χ-Co<sub>3</sub>W, (10-10)-plane biaxial strain: +1.5% by BEEF-vdW -> DOS within ~0.2 eV of E<sub>F</sub> 0.686 states/eV per atom, electron spin polarization in an energy window around E<sub>F</sub> -19.58 %, max. atomic spin moment m<sub>s</sub> 0.441 μ_B, strain energy E<sub>s</sub> 8.196 meV per atom, direction-averaged in-plane stress σ<sub>ip</sub> (positive for tension) 7.399 GPa
Ti-Cu-Ga compound TiCu<sub>2</sub>Ga in No. 123 by SevenNet-l3i5 (machine-learned potential) -> mean atomic volume 13.9 Å³/atom